First-principles data

Calculations on polar orthorhombic (Pca21) HfO2 with Sr on 3.12% of the cation sites and compensating vacancies on 1.56% of the O sites ((111) film at +2% biaxial strain, one quasi-random Hf31SrO63 cell) with r2SCAN+rVV10 yield an ECN(Sr) of 6.3, a mean bond length around Sr of 2.450 Å, an ECN(Hf) of 6.6, a mean bond length around Hf of 2.137 Å, an ECN(O) of 3.3 and a mean bond length around O of 2.139 Å.
With HSE06-D3(BJ)//r2SCAN+rVV10, we obtain for the reaction CH3* + H* → CH4(g) (recombinative desorption) at two neighbouring rebonded atoms at a step's foot (Ge-CH3 and Ge-H) on stepped silicon (001)-(2×1) surface, rebonded SB edge structure, all other surface sites capped by Cl (4.73 nm² supercell) (remark: r2SCAN+rVV10 missed its lab check on barriers; a state with two lone dangling bonds may have a lower, spin-polarized form) a ΔE‡ of 2.48 eV and a reverse activation energy from the adsorbed products of 1.24 eV.
Calculations on the activated complex for oxygen diffusion into the (110) face of NiAl terminated by aluminum and nickel (adsorbed oxygen at 5.7 atoms per nm² (4 per cell), only the most loosely bound atom going subsurface, between its most favorable sites on the surface and at most 2.15 Å below it) with rev-vdW-DF2 (remark: the saddle leads to a state with another adatom moved) yield a Bader effective charge of O of -1.44 e.
With r2SCAN + T-matrix and Boltzmann transport, we obtain for a lithium substitutional on beryllium (Li_Be) in alpha-BeO (defect charge -1, conc. 1E20 cm-3, temp. 300 K, relaxation-time approx., w/o free-carrier scattering) (remark: this method missed its lab check on dopants that give free carriers; the defect's scattering is probably a little low) a frequency below which phonons carry 50% of the heat of 8.7 THz and a phonon MFP Λ at κ_cum/κL = 50% of 60 nm.
Calculations on an O vacancy (charge +1; the missing O was bonded to 3 In and 1 Ga; nearest metals In at 1.9 Å, Ga at 2.0 Å, In at 2.7 Å, In at 2.7 Å and In at 3.6 Å) in a-In–Ga–Zn–O with cation ratio In:Ga:Zn = 3:1:1 with LAK on r2SCAN geometries (remark: not checked against measurements; a learned potential made the glass; this form is never the stable one in HSE06) yield a standard deviation of the full EPR spectrum due to In, Ga and H hyperfine splittings of 235.6 mT, a standard deviation of the full EPR spectrum due to In, Ga and H hyperfine splittings excluding the largest-contributing nucleus of 23.1 mT and a spin participation number divided by the number of atoms in the cell (N ≈ 170) of 0.057.
With DFT (r2SCAN), we obtain for a hydrogen interstitial defect (H_i) in monoclinic HfO2 [#14] (charge -1, atom: O with 4 Hf at 2.09 to 2.30 Å, 2.2 Å from the defect) a net Bader charge on O in the ground state of -1.34 e and a Δq_Bader(O) relative to the pristine bulk of 0.01 e.
With transition-state theory on r2SCAN+rVV10, we obtain for the reaction [CHO2]* + Mo(CO)6 → [CHO2]Mo(CO)5* + CO at a full inhibitor layer of HCOOH (bound by HCOOH + OH* → CHO2* + H2O; 4.1 per nm²) on a-SiO2 with an OH site density of 4.1 sites/nm² (lateral cell area 1.45 nm², under 10 Pa of gas) (remark: not checked against measurements; from a constrained structure, not a true saddle; one patch of a glass that a learned potential made; the slab has a lower form; with estimated vibrations) a log10 of the net rate per site in s⁻¹ at 150 °C, ignoring competing reactions of -10.1, a log10 of the net rate per site in s⁻¹ at 250 °C, ignoring competing reactions of -8.1 and a log10 of the net rate per site in s⁻¹ at 350 °C, ignoring competing reactions of -6.8.
With detailed balance with unit sticking on rev-vdW-DF2, we obtain for C2H6 on Ru(0001) (remark: this method missed its lab check on binding energies) a log10 k_des(200 °C) in s⁻¹ of 11.6, a log10 k_des(300 °C) in s⁻¹ of 12.0 and a log10 k_des(400 °C) in s⁻¹ of 12.2.
Calculations on an ordered monolayer of the thiol C12H23F3S (R-SH → RS* + H*, R = 12,12,12-trifluorododecyl, H* on a surface anion) on bare anatase TiO2(101) (3.45 molecules per nm², 2 per cell) with rev-vdW-DF2 (remark: this kind of calculation missed its lab check; protons moved, so the layer isn't quite the equation's product) yield a monolayer thickness d between the uppermost atoms of the uncoated substrate and of the molecules, neglecting H of 12.8 Å.
Calculations on a Ga atom (with a share of the trapped electrons; neighbours O at 1.84, 1.86 and 1.89 Å; nearest metal In at 2.67 Å; 4.7 Å from the defect) at interstitial H (charge -1; as a hydroxyl; nearest metals Ga at 2.4 Å, In at 2.5 Å, Ga at 3.0 Å, In at 3.3 Å and Ga at 3.3 Å) in a-In–Ga–Zn–O with cation ratio In:Ga:Zn = 1:2:1 with r2SCAN ΔSCF (remark: not checked against measurements; a learned potential made the glass; metals trap two of the electrons, and in HSE06 such forms are almost never as stable as charge +1; includes a lasting rearrangement of the glass; without the cell's charged background, about 0.2 eV higher per unit of positive charge) yield a Ga 2p BE shift vs. mean Ga BE of the defect-free film of -0.17 eV.
With r2SCAN+rVV10, we obtain for a free-standing (100) film of 6 cation layers cut from rutile (P42/mnm) SnO2 (in-plane lattice relaxed, with areas as cut, bare) (remark: this method missed its lab check) an expansion (+) or contraction (−) of the 1–2 cation layer spacing relative to bulk (numbering starts at the outermost layer, both faces averaged) of 1.1 %, an expansion (+) or contraction (−) of the 2–3 cation layer spacing relative to bulk (numbering starts at the outermost layer, both faces averaged) of 0.3 % and an expansion (+) or contraction (−) of the 3–4 cation layer spacing relative to bulk (numbering starts at the outermost layer, both faces averaged) of 0.3 %.
Calculations on a free-standing (100) slab, 0.75 nm thick, of cubic Al1 Ru1 [#221] (5 atomic layers thick, Al-terminated top and bottom, top side covered with 5.6 ordered N adatoms per nm², current in the [011] direction at 300 K) with RPBE on rescaled r2SCAN geometries (remark: not checked against measurements) yield a conductance per unit width in the ballistic limit (Fermi energy shifted by -0.2 eV) of 8.32 G₀/nm, a conductance per unit width in the ballistic limit (Fermi energy shifted by -0.1 eV) of 7.50 G₀/nm, a conductance per unit width in the ballistic limit (Fermi energy shifted by +0.1 eV) of 6.12 G₀/nm and a conductance per unit width in the ballistic limit (Fermi energy shifted by +0.2 eV) of 5.17 G₀/nm.
With ωB97M-V//ωB97X-D3(BJ), we obtain for the gas-phase ion-pair formation e⁻ + InMe2(CF3) → InMe2⁺ + CF3⁻ + e⁻ (remark: not checked against measurements) a 0 K thermochemical threshold energy of 6.88 eV.
Calculations on gaseous ZrCpBr (name: bromo(cyclopentadienyl)zirconium) with PBE0-D3(BJ)//ωB97X-D3(BJ) (remark: the singlet is spin-contaminated, so the true gap is probably about twice this) yield a singlet–triplet electronic energy gap (ES − ET) of 0.15 eV.
Calculations on Al-doped rutile TiO2 with 2 Al replacing Ti and 1 O vacancy per 24 formula units (lowest arrangement found, stress-free, space group Amm2, the ideal rutile cell's axes a ≤ b) with r2SCAN+rVV10 (remark: not checked against measurements; functionals disagree on whether it's polar; the cell is polar, so this may be a frozen ferroelectric's response; undoped rutile TiO2 comes out much too soft; includes local shifts around the defects) yield a point-charge polarization with formal ionic charges of 2.5 μC/cm².
Calculations on gaseous RuCl2(CO) (name: carbonyldichlororuthenium) with binary-encounter-Bethe (BEB) theory on Hartree-Fock orbitals with an ωB97M-V threshold (remark: not checked against measurements; Hartree-Fock's electronic state may differ from DFT's) yield a maximum total EI cross section of 12.9 Å² and an electron energy E_max at peak ionization cross section of 79 eV.